monoclinic ordered Mg0.125Cd0.875Se0.375Te0.625 (Cm, #8), neutral vacancy on the tellurium sublattice (site 1 of 4), 32-atom cell by r²SCAN => mean radial displacement of the defect's first coordination shell (positive outward) -0.315 angstrom, maximum displacement of a host atom from its unrelaxed position 1.076 angstrom
tetragonal Cu3AgSr2P4 (P-4m2, #115), neutral copper-on-phosphorus antisite (site 1 of 3), 30-atom cell by r²SCAN => mean radial displacement of the defect's first coordination shell (positive outward) 0.122 angstrom, maximum displacement of a host atom from its unrelaxed position 0.352 angstrom
tetragonal ordered FeIr2Ga0.5Al0.5 (P4/mmm, #123), neutral gallium-on-iridium antisite, 32-atom cell by PBEsol => mean radial displacement of the defect's first coordination shell (positive outward) 0.017 angstrom, maximum displacement of a host atom from its unrelaxed position 0.077 angstrom
trigonal SnInPt4Ba2 (P-3m1, #164), neutral vacancy on the platinum sublattice (next to 3 In and 3 Pt), 32-atom cell by r²SCAN => mean radial displacement of the defect's first coordination shell (positive outward) -0.028 angstrom, maximum displacement of a host atom from its unrelaxed position 0.184 angstrom